Computed values

Crystal	Space group	Case	Method	Lattice thermal conductivity within one 100 nm grain (a) [W/(m K)]	Lattice thermal conductivity within one 100 nm grain (b) [W/(m K)]	Lattice thermal conductivity within one 100 nm grain (c) [W/(m K)]
SrGa2Te2Se2	Cccm	at 600 K	r2SCAN+rVV10	1.1	0.57	0.47
BaCaMn2O5	P4/mmm	at 600 K	r2SCAN+U	4.2	4.2	2.1